Computed values

| crystal | functional | remark | ΔE_ads relative to the free atom, after incorporation into or rearrangement of the surface [eV] |
|---|---|---|---|
| isolated Co adatom on Al(111) with 25% Pt in the top layer | r2SCAN+rVV10 | this method missed its lab check on metal adatoms; a lower site may have been missed; functionals disagree on its spin; the added element's arrangement is assumed; one such structure, met by chance | -5.772 |
| a single Mg adatom on bare GaN(10-10) | r2SCAN+rVV10 | this method missed its lab check on metal adatoms; a lower site may have been missed; one such structure, met by chance | -2.795 |
| a single W adatom at a close-packed step of Pt(100) | r2SCAN+rVV10 | this method missed its lab check on metal adatoms; the program warned about an electronic state; one such structure, met by chance | -9.194 |